At the r2SCAN level, orthorhombic Ni2Co3Fe3 (#69) (with the lattice vectors of Fe3Co3Pd2) (remark: doubtful: it relaxed to a cell whose proportions differ from the given one's by over 8%) shows a density of states within about 0.2 eV of the Fermi level of 0.753 states/eV per atom, a spin polarisation near the Fermi level of -59.87 % and a largest spin moment on one atom of 3.190 μB.

At the LDA level, CsICl6 (R-3) shows a volume of 27.0 Å³ per atom.

According to PBEsol, tetragonal Al2Pt4MnCr (#123) (with the lattice vectors of CrMnRh4Al2) (remark: doubtful) has a magnetocrystalline anisotropy (positive for an easy axis) of -0.089 meV/atom and a magnetocrystalline anisotropy per volume (positive for an easy axis) of -1.081 MJ/m³.

At the HSE06 level, hexagonal Ni3Mn2Ge (#194) shows a net magnetic moment of 1.59 μB per atom.

According to BEEF-vdW, UPt2Sn (P63/mmc) (+1.6% biaxial strain in the (0001) plane) (remark: doubtful) has a volume of 23.2 Å³ per atom.

At the GLLB-SC level, NaS (Cmce) (+1.5% shear strain between [100] and [010]) shows a hole mass (harmonic mean over directions) of 1.773 m_e.

According to MACE-MPA-0 (machine-learned potential), monoclinic CsO2I (#15) has a volume of 25.4 Å³ per atom.

According to r2SCAN, AlNb2Mo (P4/mmm) has a bulk modulus of 182 GPa.

According to PBE0-1/3, monoclinic HgLi2SiSTe3 (#8) has a volume of 27.4 Å³ per atom.

At the r²SCAN+D3(BJ) level, monoclinic C6H10S2 (#14) (+1.5% equibiaxial strain in (001)) (remark: doubtful) shows a mean electron effective mass of 0.88 electron masses.

At the BEEF-vdW level, Sc2Cu9Ga (P4/mmm) shows a formation energy of -0.08 eV per atom.

According to WC, Cu2In2Se2TeS (P1) (remark: doubtful: the gap is so narrow that the bands may be crossed or inverted) has a calculated band gap of 0.01 eV.

According to MS-PBEl, SrMnTeO6 (P312) has a hole mass (harmonic mean over directions) of 2.932 m_e and a largest spin moment on one atom of 2.754 μB.

At the MS-B86bl level, Ge5SnSe4Te2 (Pmm2) (remark: doubtful: it includes the strain energy of another functional's geometry) shows a formation energy of 0.04 eV per atom.

According to LDA, trigonal Ga2In4Se5S (#156) (under an applied pressure of 2 GPa) (remark: doubtful: the gap is so narrow that the bands may be inverted) has a hole mass (harmonic mean over directions) of 0.096 m_e.

According to PET-OMat-S (machine-learned potential), monoclinic GaIn2NaI4 (#10) has a formation energy of -0.75 eV per atom.